Calculated properties

| crystal | symmetry | system | functional | remark | result |
|---|---|---|---|---|---|
| SrCuTeF | P4/nmm | Tb on Sr's site | r2SCAN with HSE06 band edges | - | E_ZPL (hole capture, initial charge 0) 1.62 eV; reorganisation energy λ for hole capture by a centre of charge 0 0.58 eV; average phonon energy for hole capture in charge state 0 15 meV; classical NMP hole-capture barrier (initial charge state 0) 0.48 eV; PL peak position for radiative hole capture by the 0 charge state 1.05 eV; emission linewidth at 300 K for hole capture by the 0 charge state 0.41 eV |
| zinc-blende CdS | F-43m | interstitial S | r2SCAN with HSE06 band edges | - | zero-phonon transition energy for electron capture by the q = +1 defect 1.44 eV; reorganisation energy λ for electron capture by a centre of charge +1 0.44 eV; mean phonon energy of the q → q − 1 electron-capture transition with q = +1 36 meV; lower limit of the Huang-Rhys parameter for electron capture at q = +1 12.2; classical barrier for electron capture by multiphonon emission at a center of charge +1 0.58 eV; PL band maximum ħω_max for radiative capture of a CBM electron in charge state +1 1.00 eV |
| O-form P2O5 | - | Cu_i | r2SCAN with HSE06 band edges | - | zero-phonon transition energy for electron capture by the q = +2 defect 5.50 eV; reorganisation energy λ for electron capture by a centre of charge +2 1.17 eV; mean phonon energy of the q → q − 1 electron-capture transition with q = +2 83 meV; lower limit of the Huang-Rhys parameter for electron capture at q = +2 14.0; classical barrier for electron capture by multiphonon emission at a center of charge +2 4.02 eV; PL band maximum ħω_max for radiative capture of a CBM electron in charge state +2 4.33 eV |
| BaB2Se4 | Cc | Br_Se, site 4a at 0.1 0.22 0.53 | r2SCAN+rVV10 with HSE06 band edges | - | E_ZPL (hole capture, initial charge 0) 2.17 eV; reorganisation energy λ for hole capture by a centre of charge 0 0.92 eV; average phonon energy for hole capture in charge state 0 41 meV; classical NMP hole-capture barrier (initial charge state 0) 0.42 eV; PL peak position for radiative hole capture by the 0 charge state 1.25 eV; emission linewidth at 300 K for hole capture by the 0 charge state 0.56 eV |
| Y2MoO3(SeO3)3 | P-1 | N_O, site 2i at 0.08 0.6 0.38 | r2SCAN with HSE06 band edges | - | zero-phonon transition energy for electron capture by the q = 0 defect 2.23 eV; reorganisation energy λ for electron capture by a centre of charge 0 0.96 eV; mean phonon energy of the q → q − 1 electron-capture transition with q = 0 59 meV; lower limit of the Huang-Rhys parameter for electron capture at q = 0 16.4; classical barrier for electron capture by multiphonon emission at a center of charge 0 0.42 eV; PL band maximum ħω_max for radiative capture of a CBM electron in charge state 0 1.28 eV |
| LaYZn2As2O2 | P4mm | V_O | r2SCAN with HSE06 band edges | further charges may be stable | zero-phonon transition energy for electron capture by the q = +2 defect 1.11 eV; reorganisation energy λ for electron capture by a centre of charge +2 0.55 eV; mean phonon energy of the q → q − 1 electron-capture transition with q = +2 31 meV; lower limit of the Huang-Rhys parameter for electron capture at q = +2 18.0; classical barrier for electron capture by multiphonon emission at a center of charge +2 0.14 eV; PL band maximum ħω_max for radiative capture of a CBM electron in charge state +2 0.56 eV |
| chernovite (YAsO4) | - | Mg_Y | r2SCAN with HSE06 band edges | further charges may be stable | zero-phonon transition energy for electron capture by the q = 0 defect 4.61 eV; reorganisation energy λ for electron capture by a centre of charge 0 1.25 eV; mean phonon energy of the q → q − 1 electron-capture transition with q = 0 58 meV; lower limit of the Huang-Rhys parameter for electron capture at q = 0 21.5; classical barrier for electron capture by multiphonon emission at a center of charge 0 2.25 eV; PL band maximum ħω_max for radiative capture of a CBM electron in charge state 0 3.36 eV |
| CaNb2O4 | Pbcm | O vacancy, site 4d at 0.49 0.64 0.25 | HSE06 | - | E_ZPL (hole capture, initial charge -1) 1.40 eV; reorganisation energy λ for hole capture by a centre of charge -1 0.29 eV; average phonon energy for hole capture in charge state -1 55 meV; S (Huang–Rhys, lower bound) for h⁺ capture at q = -1 5.2; classical NMP hole-capture barrier (initial charge state -1) 1.07 eV; PL peak position for radiative hole capture by the -1 charge state 1.11 eV |
| Mg5ZnO6 | C2/m | Co_Mg, site 2a at 0 0 0 | r2SCAN with HSE06 band edges | further charges may be stable | E_ZPL (hole capture, initial charge -1) 4.45 eV; reorganisation energy λ for hole capture by a centre of charge -1 1.12 eV; average phonon energy for hole capture in charge state -1 77 meV; S (Huang–Rhys, lower bound) for h⁺ capture at q = -1 14.6; classical NMP hole-capture barrier (initial charge state -1) 2.48 eV; PL peak position for radiative hole capture by the -1 charge state 3.33 eV |
| CaSn(BO3)2 | R-3 | Be on B's site | r2SCAN with HSE06 band edges | - | zero-phonon transition energy for electron capture by the q = 0 defect 3.93 eV; reorganisation energy λ for electron capture by a centre of charge 0 1.25 eV; mean phonon energy of the q → q − 1 electron-capture transition with q = 0 72 meV; lower limit of the Huang-Rhys parameter for electron capture at q = 0 17.4; classical barrier for electron capture by multiphonon emission at a center of charge 0 1.43 eV; PL band maximum ħω_max for radiative capture of a CBM electron in charge state 0 2.68 eV |
| ordered Mg0.5Zn0.5O | P3m1 | N_O, site 1a at 0 0 0.61 | r2SCAN with HSE06 band edges | - | E_ZPL (hole capture, initial charge -1) 2.13 eV; reorganisation energy λ for hole capture by a centre of charge -1 0.65 eV; average phonon energy for hole capture in charge state -1 52 meV; S (Huang–Rhys, lower bound) for h⁺ capture at q = -1 12.5; classical NMP hole-capture barrier (initial charge state -1) 0.83 eV; PL peak position for radiative hole capture by the -1 charge state 1.47 eV |
| CaGa2Se4 | I422 | Mg_Ga | r2SCAN+rVV10 with HSE06 band edges | further charges may be stable | zero-phonon transition energy for electron capture by the q = 0 defect 2.13 eV; reorganisation energy λ for electron capture by a centre of charge 0 0.51 eV; mean phonon energy of the q → q − 1 electron-capture transition with q = 0 20 meV; lower limit of the Huang-Rhys parameter for electron capture at q = 0 25.9; classical barrier for electron capture by multiphonon emission at a center of charge 0 1.30 eV; PL band maximum ħω_max for radiative capture of a CBM electron in charge state 0 1.63 eV |